[scalar-relativistic ωB97M-V] isolated H⁰–Ar⁰ atom pair, lowest state found, E(AB) − E(A) − E(B) (remark: not checked against measurements): interaction energy (2 Å apart) = 0.464 eV, interaction energy (2.2 Å apart) = 0.281 eV, interaction energy (2.4 Å apart) = 0.171 eV, interaction energy (2.6 Å apart) = 0.105 eV
[r2SCAN on HSE06 geometries] rutile TiO2 in P42/mnm, vacancy of Ti, charge 0, spin 1, about C1 symmetry (remark: the state is in doubt): net spin on all the O atoms = 1.99 electrons, net spin on all the Ti atoms = 0.01 electrons
[ωB97M-V/C-PCM//B3LYP-D4] the aqueous cleavage of the Hf-O bond of Hf(OH)3-OAl(OH)2(H2O) (a cluster model of doped or mixed HfO2) by OH⁻, 3 further explicit waters, etchant at 1 mol/L, hydrolysis (remark: this method missed its lab check; the metal has fewer neighbors than in many solids, so may react far more easily than its film; the metal may hold too few waters; ωB97M-V's barriers on metals are below measured ones; forms with a further bridge, which can be much lower, were left out): Gibbs energy barrier at 25 °C (largest rise from the reactants or any minimum reached first) = 51.7 kJ/mol, log10 of the Eyring rate per bond in s⁻¹ (25 °C, 1 mol/L of etchant) = 3.7
[rev-vdW-DF2] reaction Ir(MeCp)(chd)* → Ir(chd)* + (MeCp)* on Ir(111) precovered with 3.7 NH per nm², 1.61 nm² cell, chd: 1,3-cyclohexadiene (remark: this method missed its lab check on clean surfaces' barriers; the search may have missed a lower arrangement of the layer; any barrier to entering the layer is left out; DFT didn't follow the whole path): energy of the transition state relative to the gas-phase reactant = 0.11 eV
[LDA] titanium-doped HfO₂, monoclinic P21/c polymorph, 6.25% cation-site doping, epitaxially strained to the (001) plane of the polar phase at -2% biaxial strain, in its own lowest-energy orientation, single Hf₃₀Ti₂O₆₄ SQS (remark: not checked against measurements): energy relative to the polar Pca21 film = -45.6 meV per formula unit
[a collision-limit estimate on CCSD(T)//PBE0-D3(BJ)] gas-phase reaction Bi(iBu)Cl2 → BiCl2 + iBu (remark: not checked against measurements): log10 of an upper bound on the high-pressure rate constant in s⁻¹ (200 °C) = -3.6, log10 of an upper bound on the high-pressure rate constant in s⁻¹ (300 °C) = 0.5, log10 of an upper bound on the high-pressure rate constant in s⁻¹ (400 °C) = 3.4
[PBEsol] fcc Cu, Ga_{Cu} (remark: this method missed its lab check): relaxation volume = 2.9 Å³, slope of the formation energy with tensile biaxial strain in the (111) plane = -38 meV/%, slope of the formation energy with tensile strain under uniaxial stress along [100] = -5 meV/%
[r2SCAN+rVV10] one Sb atom on free-standing pristine monolayer 1T-HfSe2, at the transition state for passing through: deformation energy of the sheet = 4.13 eV
[LAK on r2SCAN geometries] amorphous mixed oxide of indium, gallium and zinc in the atomic proportions 2:1:1, O atom (bonded to 2 In and 2 Zn; 3.37 Å from the defect) at interstitial H (charge -1; as H on metal; nearest metals Ga at 1.8 Å, In at 2.1 Å, Zn at 2.6 Å, Zn at 2.7 Å and In at 3.0 Å) (remark: such values missed their lab check; a learned potential made the glass; usually not the lowest form at this charge): quadrupole coupling C_Q of ¹⁷O = 2.04 MHz
[r2SCAN+rVV10] anatase TiO₂ supercell of 8 formula units with 1 Ti replaced by Bi and 1 H added interstitially, most stable of the configurations tested, unstressed, P1 space group (remark: not checked against measurements): share of O in the valence band edge = 0.77, share of Bi in the valence band edge = 0.18, share of Ti in the valence band edge = 0.05, share of Ti in the conduction band edge = 0.97
[dielectric-dependent range-separated hybrid r2SCAN] an adatom of Hf on free-standing monolayer 1T-SnS2 (remark: such values missed their lab check): transition level above valence band (+2/+1) = 1.90 eV, transition level below conduction band (+2/+1) = 1.68 eV, transition level relative to the vacuum level (+2/+1) = -6.12 eV, transition level above valence band (-1/-2) = 2.91 eV, transition level below conduction band (-1/-2) = 0.67 eV, transition level relative to the vacuum level (-1/-2) = -5.11 eV
[r2SCAN-D4//ωB97M-V] gas-phase reaction CoCp(C2H4)2 + NH3 → Co(NH2)(C2H4)2 + CpH (remark: not checked against measurements; the products need a change of spin; the barrier from the reactants' complex may be much higher): activation enthalpy at 298 K (one step, from separated reactants) = 201.4 kJ/mol
[ωB97X-D3(BJ)] gaseous AlMe2(vinyl), name: dimethyl(vinyl)aluminium: shortest Al-C distance (center to ligand) = 1.947 Å, longest Al-C distance (center to ligand) = 1.953 Å, smallest C-Al-C angle = 117 degrees, largest C-Al-C angle = 122 degrees
[LAK on r2SCAN geometries] amorphous gallium zinc oxide with an atomic Ga:Zn ratio of 1:1, Ga atom (neighbours O at 1.84, 1.87 and 1.98 Å; nearest metal Ga at 2.86 Å; 1.95 Å from the defect) with the most spin in its sphere at an O vacancy holding one H (charge 0; as H on metal; the missing O was bonded to 2 Ga and 1 Zn; nearest metals Ga at 1.6 Å, Ga at 2.0 Å, Zn at 2.2 Å, Ga at 3.3 Å and Ga at 3.5 Å) (remark: not checked against measurements; a learned potential made the glass; it may ionize in a larger cell; the isotropic part lacks core polarization; this form is never the stable one in HSE06): isotropic ⁶⁹Ga hyperfine coupling = 3845 MHz, principal ⁶⁹Ga hyperfine value (smallest in size) = 3769 MHz, principal ⁶⁹Ga hyperfine value (middle in size) = 3770 MHz, principal ⁶⁹Ga hyperfine value (largest in size) = 3997 MHz
[HSE06 + Boltzmann transport with a constant relaxation time] HfNi₃ in P6₃/mmc, r2SCAN-relaxed structure (remark: the same calculation in r2SCAN missed its lab check on Hall coefficients for a constant mean free path; the mean Hall coefficient's sign depends on the scattering that is assumed; so anisotropic that a polycrystal's value can lie far from the mean): ordinary weak-field Hall coefficient at 295 K (negative if electron-like) (field along a) = 18.1 ×10⁻¹⁰ m³/C, ordinary weak-field Hall coefficient at 295 K (negative if electron-like) (field along c) = 39.4 ×10⁻¹⁰ m³/C, ordinary weak-field Hall coefficient at 295 K (negative if electron-like) (averaged over directions) = 25.2 ×10⁻¹⁰ m³/C
[RPBE//rev-vdW-DF2] reaction RuF* → Ru* + F* on Ru(0001) precovered with 9.8 NH per nm², lateral cell area: 1.02 nm² (remark: this method puts whole depositions too far uphill; the layer rearranges into a higher form than its reference, and a lower one may exist): reaction energy (each species adsorbed separately) = 1.00 eV
[scalar-relativistic r2SCAN] isolated Mn⁰–Ta⁰ atom pair, lowest electronic state found, unrestricted calculation: expectation value of S² (0.3 Å apart) = 2.01, expectation value of S² (0.35 Å apart) = 6.01, expectation value of S² (0.4 Å apart) = 6.01, expectation value of S² (0.45 Å apart) = 2.01, expectation value of S² (0.5 Å apart) = 2.02, expectation value of S² (0.6 Å apart) = 2.01
[harmonic transition-state theory on optB88-vdW//rev-vdW-DF2] the reaction CH2C* → CH2* + C* on Co(0001) (remark: the same calculation in rev-vdW-DF2 missed its lab check on barriers): log10 of the forward rate constant in s⁻¹ (200 °C) = -2.6, log10 of the forward rate constant in s⁻¹ (300 °C) = 0.2, log10 of the forward rate constant in s⁻¹ (400 °C) = 2.1, log10 of the backward rate constant in s⁻¹ (300 °C, per site at unit coverages) = 5.8
[CCSD(T)//ωB97X-D3(BJ)] gas-phase ion-pair formation e⁻ + BCl(OEt) → BCl⁻ + OEt⁺ (rearranged) + e⁻ (remark: not checked against measurements): thermochemical threshold energy at 0 K = 10.48 eV
[PBEsol on r2SCAN geometries] extra Mo atom in OSG (SiCOH) in which one quarter of the bridges are CH₂, q = 0, ensemble mean over amorphous models, lowest-energy site in each (remark: not checked against measurements; the glass is a bond-switching model; this method may prefer other sites): solution energy (against bulk Mo) = 5.34 eV, solution energy (against a free Mo atom) = -1.78 eV
[HSE06 on r2SCAN+rVV10 geometries] perovskite SrTiO3 with 1 Mg for Ti and 1 W for Ti in 4 formula units, lowest arrangement found, stress-free, space group P-1 (remark: not checked against measurements; its symmetry isn't settled): calculated band gap = 3.69 eV
[r2SCAN+rVV10] wurtzite GaN doped with O (6.25% of anion sites), charge-compensated by cation vacancies (2.08% of cation sites), stress-free conditions, Ga₄₇N₄₅O₃ computational cell, 48 formula units reversing polarization by the lowest-barrier unconstrained path located: volume per cation site (at the transition state) = 23.13 Å³, c/a ratio (at the transition state) = 1.641, calculated band gap (at the transition state) = 1.88 eV
[B2GP-PLYP-D3(BJ)//ωB97X-D3(BJ)] gas-phase DEA reaction CoF₂(OH) + e⁻ → CoF(OH)⁻ + F (remark: not checked against measurements; spin-contaminated): thermochemical threshold energy at 0 K = 1.58 eV
[r2SCAN] BAs in F-43m, slip by 1/6[11-2] on (111), in the glide set, with 2×10²⁰ free holes per cm³ (remark: not checked against measurements): unstable stacking fault energy (relaxed only along the normal) = 2402 mJ/m², fraction of the slip at the energy's maximum (relaxed only along the normal) = 0.5, greatest restoring stress (relaxed only along the normal) = 40.33 GPa, fault energy after the whole slip (relaxed only along the normal) = 56.4 mJ/m²
[RPBE ΔSCF on r2SCAN+rVV10 geometries] clean (100) facet of the cubic polymorph of TaN (distorted structure), surface N atom (bonded to 4 Ta, and to Si of the adsorbate; 0.4 Å above the adsorbate-free surface's top heavy atom) beside reacted SiMe3(NMe2) (split into C3H9Si (on N) and C2H6N (on Ta)), at a coverage of 0.65/nm² (remark: its lab check passed, but had no case like this; the thin slab distorts; the surface is metastable, as it has a lower form; the slab is probably too thin, so it may be 0.4 eV off; other products may be lower): core-level N 1s binding energy (from the Fermi level, calibrated to one measured line) = 398.09 eV, core-level N 1s binding-energy shift (relative to the substrate's own line) = -0.36 eV
[B2GP-PLYP-D3(BJ)//ωB97X-D3(BJ)] gas-phase dissociative ionization e⁻ + CH2CHO → CH2=C=O⁺ + H + 2 e⁻, parent molecule: vinoxy radical (remark: not checked against measurements): thermochemical threshold energy at 0 K = 10.92 eV
[transition-state theory on HSE06-D3(BJ)//r2SCAN+rVV10] OH- and NH-terminated β-Si₃N₄(0001) (6.0 OH/nm², 6.0 NH/nm²), reaction O-H* + Ru(EtCp)(dmpd) → O-Ru(EtCp)* + Hdmpd (Ru(EtCp)(dmpd) = (2,4-dimethylpentadienyl)(ethylcyclopentadienyl)ruthenium), supercell area 1.50 nm², p_gas = 10 Pa (remark: not checked against measurements; the slab has a lower form): Arrhenius activation energy of desorption of the gaseous product (250 °C) = 1.35 eV, log10 of the rate constant of desorption of the gaseous product in s⁻¹ (250 °C) = 7.9
[HSE06] wurtzite ZnO with Ca on 8.33% of the cation sites, stress-free, one quasi-random Zn44Ca4O48 cell (remark: not checked against measurements): lattice constant a = 3.293 Å, lattice constant c = 5.241 Å
[r2SCAN with semicore states] non-crystalline InGaZnO₄ formed by cooling at 3 kelvin per picosecond, O atom (bonded to 2 In and 2 Ga at 1.88 to 2.41 Å), defect-free, melt-quenched sample 7 (remark: such values missed their lab check; a learned potential made the glass): quadrupole coupling C_Q of ¹⁷O = -3.96 MHz
[B2GP-PLYP-D3(BJ)//ωB97X-D3(BJ)] electron-induced dipolar dissociation of gaseous SO(OH) into O⁻ and S(OH)⁺ (remark: not checked against measurements): thermochemical threshold energy at 0 K = 12.85 eV
[transition-state theory on CCSD(T)//PBE0-D3(BJ)] gas-phase reaction Pb(NEt2)2 → Pb(NHEt)(NEt2) + C2H4 (remark: not checked against measurements): log10 of the high-pressure rate constant in s⁻¹ (200 °C) = -13.1, log10 of the high-pressure rate constant in s⁻¹ (300 °C) = -8.5, log10 of the high-pressure rate constant in s⁻¹ (400 °C) = -5.2
[r2SCAN+rVV10] Al–Si co-doped polar o-phase Hf₀.₅Zr₀.₅O₂ (Pca2_1) with Al on 12.5% and Si on 6.25% of cation sites, compensated by vacancies on 3.12% of O sites, stress-free, one Hf₁₃Zr₁₃Al₄Si₂O₆₂ SQS, monodomain, 1 = long axis, 3 = polarization direction with fluorite as the nonpolar reference (remark: the polar phase is strongly distorted): clamped-ion elastic constant C33 = 441 GPa